DFT results

Crystal	System	Method	Remark	Result
methylated amorphous SiO2 with 2.8 Si-CH3/nm² and 1.4 OH/nm² (model of SiOCH)	imidazole adsorbed, surface cell area 1.45 nm²	transition-state theory on HSE06-D3(BJ)//r2SCAN+rVV10	not checked against measurements; one patch of a glass that a learned potential made; the slab may have a lower form	Arrhenius Ea for molecular desorption at 250 °C 1.04 eV; log10 of the rate coefficient for molecular desorption in s⁻¹ at 150 °C 5.1; log10 of the rate coefficient for molecular desorption in s⁻¹ at 250 °C 7.5; log10 of the rate coefficient for molecular desorption in s⁻¹ at 350 °C 9.1; log10 of the rate coefficient for molecular desorption in s⁻¹ at 450 °C 10.2
clean TiN(100)	MoCl5 adsorbed on a full inhibitor layer of pivalic acid (bound by tBuCOOH → C5H9O2* + ½ H2; 3.9 per nm²), less one molecule per cell,, surface cell area 1.78 nm²	transition-state theory on r2SCAN+rVV10	not checked against measurements; each molecule is taken to wait as the bound ion; the adsorbed precursor is ionized, so this holds only at about one per cell; with estimated vibrations	Arrhenius Ea for molecular desorption at 400 °C 1.61 eV; log10(ν_des / s⁻¹) for desorption of the intact molecule at 400 °C 16.8; log10 of the rate coefficient for molecular desorption in s⁻¹ at 250 °C 1.3; log10 of the rate coefficient for molecular desorption in s⁻¹ at 400 °C 4.8; log10 of the rate coefficient for molecular desorption in s⁻¹ at 550 °C 6.9
β-Si3N4(0001) with 6.0 OH and 6.0 NH per nm²	MoO2Br2 adsorbed, 1.50 nm² cell	transition-state theory on HSE06-D3(BJ)//r2SCAN+rVV10	not checked against measurements; the slab has a lower form	Arrhenius Ea for molecular desorption at 250 °C 0.83 eV; log10 of the rate coefficient for molecular desorption in s⁻¹ at 150 °C 8.0; log10 of the rate coefficient for molecular desorption in s⁻¹ at 250 °C 10.0; log10 of the rate coefficient for molecular desorption in s⁻¹ at 350 °C 11.2; log10 of the rate coefficient for molecular desorption in s⁻¹ at 450 °C 12.2
clean tungsten (110) surface	MoCl5 adsorbed on a full inhibitor layer of ethanol (bound by EtOH → C2H5O* + ½ H2; 6.7 per nm²), surface cell area 1.48 nm²	transition-state theory on rev-vdW-DF2//r2SCAN+rVV10	not checked against measurements; each molecule is taken to wait as the bound ion; the adsorbed precursor is ionized, so this holds only at about one per cell; with estimated vibrations	Arrhenius Ea for molecular desorption at 400 °C 1.55 eV; log10 of the rate coefficient for molecular desorption in s⁻¹ at 250 °C 1.9; log10 of the rate coefficient for molecular desorption in s⁻¹ at 400 °C 5.3; log10 of the rate coefficient for molecular desorption in s⁻¹ at 550 °C 7.4